compound  space group  system  theory  remark  result
Ti$_{2}$MnNaF$_{11}$  C2/m, no. 12  -  PBE+U  -  V/N 13.7 Å3/atom
CuCdO$_{2}$  P3m1, no. 156  +0.8% axial strain in the [0001] direction  GGA-PBEsol  doubtful  net spin moment 0.16 μB per atom
AlTiSc$_{2}$O$_{6}$  P4/mmm, no. 123  -  GGA-PBE  -  lowest zone-center optical phonon frequency (negative if imaginary) -200.8 cm-1
B$_{4}$SbAs$_{3}$  P$\bar{4}$3m, no. 215  at the lattice parameters of B$_{4}$SbP$_{3}$  GGA-PBE  -  mean distance to the closest neighbouring atom 2.035 angstrom; mean distance d$_{avg}$ of the 4 nearest atoms from the As site 2.020 angstrom